First-principles data

Within r²SCAN, RhMn2NiSe8 (C2/m) (remark: not the ground state) is found to have a net moment of 0.47 μB/atom.